RuPd2NiGe2 (P4_2/nmc, #137), (001)-oriented surface, 19.1 Å film | LDA (remark: doubtful: it includes the strain energy of another functional's geometry) | surface energy: 1.52 J/m²